Simulation summary

hexagonal La2O3 (space group #164), Sc substituting for La, charge 0, atom: O with 1 Sc at 2.02 Å and 3 La at 2.38 Å, 2.0 Å from the defect | PBEsol ΔSCF on r2SCAN geometries (remark: such values missed their lab check) | O 1s XPS chemical shift vs. the equivalent site in the defect-free crystal: 0.41 eV | O 1s BE shift referenced to the mean over O sites in the pristine host: 0.54 eV